PBEsol predicts that MnCoNi2 in I4/mmm has a bulk modulus of 200 GPa. WC predicts that a neutral Bi-on-La antisite defect in Rb2LaBiS4 in P2/m (vs. pure elements, 32 atoms/cell) (remark: doubtful: it includes the strain energy of another functional's geometry) has a formation energy of 4.44 eV. PBEsol predicts that a neutral vacant Se site in Cs2SeF2Cl4 in I4/mmm (vs. pure elements, 36 atoms/cell) has a formation energy of 7.67 eV. LDA gives Bi substituting for Te in AgCuIn2Se2Te2 in C2 (1 in 8) (remark: doubtful) a net spin moment of the cell of 0.371 μB and a largest spin moment on one atom of 0.152 μB. PBEsol+DMFT gives a Mg atom occupying an Ir lattice site (site 1 of 2) in FeIr3 in P4/mmm (1/24 substitution) a largest lasting moment of a d shell in the paramagnet of 0.969 μB and a largest instantaneous moment of a d shell of 2.100 μB. r2SCAN gives the (100) surface of Au5Ag2Cu in I4/mmm (4.0 Å film) a surface energy of 1.14 J/m2. SOGGA gives a neutral vacant In site (site 3 of 5) in Ba2AgIn7 in P-4m2 (vs. pure elements, 30 atoms/cell) (remark: doubtful: it includes the strain energy of another functional's geometry) a formation energy of 1.03 eV. HSE06 predicts that the (100) surface of Co2Pd6Ni in Fmmm (3.8 Å thick film) (remark: doubtful: it includes the strain energy of another functional's geometry) has a surface energy of 1.57 J/m2. HSE06 predicts that the (001) surface of Ni2AuCu8 in C2/m (5.5 Å film) has a calculated band gap of 0.00 eV. HSE06 predicts that SrZrO3 in Pnma has a calculated band gap of 5.31 eV. HSE12 gives Pt substituting for W in WAs2 in C2/m (1 in 12) a density of states within about 0.4 eV of the Fermi level of 0.251 states/eV per atom. HSE06 gives a neutral vacant S site (site 1 of 2) in In2S3 in Fddd (supercell of 40 atoms, under sulfur-rich conditions) (remark: doubtful: it includes the strain energy of another functional's geometry) a formation energy of 2.48 eV.